{"compound": "the reaction Ir(EtCp)(chd)* → Ir(cyclo[C(CHCH3)CHCHCHCH])(chd)* + H* on Ir(211)", "system": "chd: 1,3-cyclohexadiene", "method": "harmonic transition-state theory on RPBE//rev-vdW-DF2", "remark": "the saddle is mainly another motion than the bond's breaking", "lg(k_fwd/s⁻¹) at 200 °C": 8.4, "lg(k_fwd/s⁻¹) at 300 °C": 9.1, "lg(k_fwd/s⁻¹) at 400 °C": 9.5, "base-10 logarithm of the per-site reverse rate constant in s⁻¹ at 300 °C and unit coverages": -1.5, "log10 of the fraction of gas-phase collisions with the surface that lead to reaction at 300 °C": 0.0}
{"compound": "gas-phase reaction Ti(CH2SiMe3)Cl3 → TiCl3 + CH2SiMe3", "method": "PBE0-D3(BJ)", "d_reactant(Ti-C), leaving ligand [Å]": 1.994, "overall Wiberg-Mayer bond order between the leaving ligand and the rest of the complex": 0.98, "relaxed force constant (1/compliance constant) of the scissile bond [N/m]": 220, "QTAIM charge of the leaving ligand in the reactant [e]": -0.30, "electronic dissociation energy to unrelaxed fragments [kJ mol⁻¹]": 289}
{"compound": "clean ruthenium (0001) surface", "system": "hexamethyldisilazane adsorbed, slab cell with a surface area of 1.01 nm²", "method": "r²SCAN+rVV10", "minimum H(molecule)–Ru(surface) distance [Å]": 2.01, "net Bader charge of the adsorbed molecule [e]": 0.00}
{"compound": "H_i in a-In-Zn-O (In:Zn = 2:1)", "system": "mean for oxygen sites bound to 4 In", "method": "r2SCAN", "remark": "a learned potential made the glass; not checked against measurements", "energy referenced to the average over O sites, charge +1 [eV]": 0.23}